{"formula": "Mo4CoGaSe2S6", "sg": "R3m", "xc": "r2SCAN", "energy of formation [eV per atom]": -0.8}
{"formula": "Y3CuZn2", "sg": "P4/mmm", "case": "(101) face, 13.2 Å film", "xc": "HSE12", "density of states within about 0.2 eV of the Fermi level [states/eV per atom]": 0.526}
{"formula": "CsCu4S3", "sg": "P4/mmm", "case": "neutral interstitial O (O_i), 32-atom cell", "xc": "LDA", "density of states within about 0.4 eV of the Fermi level [states/eV per atom]": 0.477}
{"formula": "ordered K0.5Rb0.5UO3", "sg": "Fm-3m", "case": "neutral Rb monovacancy (V_Rb), 40-atom cell, from the pure elements", "xc": "SCAN+rVV10", "remark": "doubtful: it includes the strain energy of another functional's geometry", "defect formation energy [eV]": 3.1}
{"formula": "Ca2CdI6", "sg": "P-31m", "case": "freestanding sheet, 2 layers", "xc": "r2SCAN+rVV10", "ionization potential [eV]": 7.0}
{"formula": "Mg4PtPdGe2", "case": "(11-20) slab, about 9 Å thick", "xc": "PBEsol", "density of states within about 0.2 eV of the Fermi level [states/eV per atom]": 0.229}
{"formula": "RuNi2Cu", "sg": "P4/mmm", "xc": "OFR2", "density of states within about 0.2 eV of the Fermi level [states/eV per atom]": 1.205, "mean Fermi velocity [10⁵ m/s]": 2.459}
{"formula": "BaMgS2O8", "sg": "R-3", "case": "V substituting for S, 16.7% V", "xc": "PBEsol", "calculated widest gap near the Fermi level [eV]": 4.128, "calculated gap between filled and empty levels [eV]": 0.000}
{"formula": "TlPbBr3", "sg": "Cmcm", "case": "(110) face, 12.4 Å film", "xc": "PBEsol", "ionization potential [eV]": 6.2}
{"formula": "Cd3Zn3STe5", "sg": "P1", "case": "In substituting for Zn (site 1 of 3), 1 in 6", "xc": "LDA", "calculated widest gap near the Fermi level [eV]": 0.353, "calculated gap between filled and empty levels [eV]": 0.000}
{"formula": "CoPdNi2", "sg": "P3m1", "case": "(11-20) face, 3.9 Å film", "xc": "PBEsol", "calculated band gap [eV]": 0.0}
{"formula": "Li2O", "sg": "Fm-3m", "case": "Re substituting for Li, 2.5% Re", "xc": "HSE06", "remark": "doubtful: the result may have an error that comes from the set-up or the analysis", "mean distance from the doped site to its 4 nearest neighbours [Å]": 2.191}